Computed values

[r2SCAN meta-GGA] TiSi2 (space group Fddd), interstitial Cr (remark: not checked against measurements): solution energy of Cr relative to bulk Cr = 2.99 eV
[PBEsol on r²SCAN geometries] purple plague (AuAl2) (space group Fm-3m, No. 225), Al-site Sc (remark: not checked against measurements): solution energy of Sc relative to bulk Sc and bulk Al = -0.11 eV
[PBEsol on r²SCAN geometries] hafnium diboride (HfB2) (space group P6/mmm, No. 191), B-site Be, chemical-potential range limited by precipitation of the pure elements or by vacancies forming spontaneously, without other compounds as competing phases (remark: not checked against measurements; may not be converged with the cell's size): dissolution energy of Be from bulk Be (Hf-rich) = -0.78 eV, dissolution energy of Be from bulk Be (B-rich) = 0.84 eV
[r²SCAN+rVV10 on rescaled r²SCAN geometries] gold (Au) (space group Fm-3m, No. 225), C trapped at a vacancy, relative to the vacancy-free host, C adjacent to 5 Au, CH4 as C source and H2 as by-product (remark: not checked against measurements): solution energy E_sol excluding zero-point energy = 5.94 eV, ZPE-corrected solution energy (ZPE from r2SCAN) = 5.36 eV
[r2SCAN meta-GGA] niobium monocarbide (NbC) (space group Fm-3m, No. 225), Nb-site Ga (remark: not checked against measurements): solution energy of Ga relative to bulk Ga and bulk Nb = 3.99 eV
[r2SCAN meta-GGA] zirconium carbide (ZrC) (space group Fm-3m, No. 225), Zr-site Ge, chemical-potential range limited by precipitation of the pure elements or by vacancies forming spontaneously, without other compounds as competing phases (remark: not checked against measurements): dissolution energy of Ge from bulk Ge (Zr-rich) = 5.87 eV, dissolution energy of Ge from bulk Ge (C-rich) = 4.73 eV
[PBEsol on rescaled r²SCAN geometries] Ti2AlC (space group P6_3/mmc, No. 194), Cl trapped at a vacancy of Al, Cl with 6 Ti and 6 Al neighbors, incl. vacancy formation, μ_Cl from HCl with H2 released, μ_Al from pure Al (remark: not checked against measurements): solution energy E_sol excluding zero-point energy = 0.95 eV, ZPE-corrected solution energy (ZPE from r2SCAN) = 0.93 eV
[RPBE on r²SCAN geometries] trinickel silicide (Ni3Si) (space group Pm-3m, No. 221), Si-site Na, chemical-potential range limited by precipitation of the pure elements or by vacancies forming spontaneously, without other compounds as competing phases (remark: not checked against measurements): dissolution energy of Na from bulk Na (Ni-rich) = 2.18 eV, dissolution energy of Na from bulk Na (Si-rich) = 3.88 eV
[RPBE on rescaled r²SCAN geometries] niobium disilicide (NbSi2) (space group P6_222, No. 180), C trapped at a vacancy of Si, C coordinated by 3 Si, vacancy formation energy included, referenced to diamond and elemental Si (remark: not checked against measurements): solution energy E_sol excluding zero-point energy = 3.39 eV
[r2SCAN meta-GGA] tantalum hemicarbide (Ta2C) (space group P-3m1, No. 164), C-site Zn, chemical-potential range limited by precipitation of the pure elements or by vacancies forming spontaneously, without other compounds as competing phases (remark: not checked against measurements): dissolution energy of Zn from bulk Zn (Ta-rich) = 4.01 eV, dissolution energy of Zn from bulk Zn (C-rich) = 6.21 eV
[RPBE on r²SCAN geometries] RuSi (space group Pm-3m), Ca on Ru's site, rich limits set by the pure elements or spontaneous vacancies, ignoring other compounds (remark: not checked against measurements; may not be converged with the cell's size): dissolution energy of Ca from bulk Ca (Ru-rich) = 3.31 eV, dissolution energy of Ca from bulk Ca (Si-rich) = 2.84 eV
[RPBE on r²SCAN geometries] V interstitial in a-Ti42Si8N50, initially placed in the largest voids and relaxed, averaged over sites (remark: not checked against measurements; a learned potential made the glass): solution energy referenced to bulk V = -0.30 eV